DFT results

DFT (r2SCAN) predicts that TbMnSi (terbium manganese silicide) [#129] (wavelength: 633, thickness: 10) has a least plasma energy over polarisations of 1.10 eV, a ratio of the second-greatest to the greatest of the three principal plasma energies of 0.82, a reflectance at 633 nm of 50 %, a plasmonic quality −ε1/ε2 at 633 nm of 0.00, a lightness L* of 75 and a redness a* of 1.
hybrid DFT (HSE06) gives beta-Si₃N₄ [#176] a magnetic moment of 0.00 μB per atom.
DFT (r2SCAN) gives KAlH2 [Cmcm] a bulk modulus of 20 GPa.
MPB, on r2SCAN with the gap of HSE06 gives Ba₂YAlTe₅ (barium yttrium aluminum telluride) [#36] a shortest wavelength at which a waveguide's dispersion is anomalous of 883 nm.
DFT (r2SCAN) predicts that CuInGeS₄ [#82] has a magnetic moment of 0.00 μB per atom.
DFT (r2SCAN) gives beta-MoB [Cmcm] a magnetic moment of 0.00 μB per atom.
r2SCAN+rVV10 predicts that the (20-21) surface of Zr2GeTe [P63/mmc] has a surface energy of 1.45 J/m².
r2SCAN+rVV10 predicts that Bi3ScSe6 [P21/m] has a lattice thermal conductivity in its best direction at 300 K by the Boltzmann equation in r2SCAN of 0.94 W/(m K).
AMSET without the carriers' screening of phonons (r2SCAN's bands fitted to HSE06's, with spin-orbit coupling) predicts that Rb2GeS3 [C2/m] (temperature: 600, bands: hse06, carriers: holes, doping: 19) has a Seebeck coefficient with 10¹⁹ holes per cm³ at 600 K by AMSET of 552 μV/K, a peak power factor with holes at 600 K by AMSET of 0.4 μW/(cm K²), a peak power factor with holes at 600 K by AMSET along the best axis of 0.7 μW/(cm K²), a ratio of the best axis's peak power factor with holes at 600 K by AMSET to the worst axis's at that doping of 3.9 and a peak figure of merit with holes at 600 K for an assumed lattice of 0.02.
Boltzmann equation in r2SCAN predicts that CaZrO3 [R3c] has a share of the lattice thermal conductivity that is tunnelling between modes at 600 K by the Boltzmann equation in r2SCAN of 14.99 %, a ratio of the best direction's lattice thermal conductivity to the worst's at 600 K by the Boltzmann equation in r2SCAN of 1.07, a lattice thermal conductivity in its worst direction at 600 K by the Boltzmann equation in r2SCAN of 4.19 W/(m K), a mean width of the phonons, as a share of their frequency, at 600 K by the Boltzmann equation in r2SCAN of 4.35 % and a mean lattice thermal conductivity in r2SCAN at 600 K of 4.37 W/(m K).
DFT (r2SCAN) gives TiMoB (titanium molybdenum boride) [#63] a product of λ and the phonons' mean square energy in r2SCAN, with any correction for spin-orbit coupling of 437 meV², a logarithmic mean energy of the phonons that couple in r2SCAN, with any correction for spin-orbit coupling of 30.7 meV and a depairing current density without defects of 0.00 MA/cm².
r2SCAN+rVV10 gives LuInO3 [P63cm] a magnetic moment of 0.00 μB per atom.
Boltzmann equation in PET-MAD, on a structure that the potential relaxed and DFT didn't gives Be₄Te₃Se [#115] (temperature: 300) a share of the lattice thermal conductivity that is tunnelling between modes at 300 K by the Boltzmann equation in a learned potential of 0.00 %, a share of the heat-carrying phonons' scattering that is by four-phonon collisions at 300 K by the Boltzmann equation in a learned potential of 8.0 %, a free path beyond which half of the heat is carried at 300 K by the Boltzmann equation in a learned potential of 129.3 nm, a lattice thermal conductivity along a at 300 K by the Boltzmann equation in a learned potential of 43.18 W/(m K), a lattice thermal conductivity along b at 300 K by the Boltzmann equation in a learned potential of 43.18 W/(m K) and a lattice thermal conductivity along c at 300 K by the Boltzmann equation in a learned potential of 31.07 W/(m K).
DFT (r2SCAN) predicts that the (101) face of Zr₆MnZn₅ intermetallic [#123] has a work function of 3.89 eV.
DFT (r2SCAN) predicts that the (110) face of Y₃ZnN (yttrium zinc nitride) [#221] has a surface energy of 1.24 J/m².
time-dependent r2SCAN predicts that MnPtAl intermetallic [#194] has a main peak of electron energy loss by TDDFT of 21.3 eV.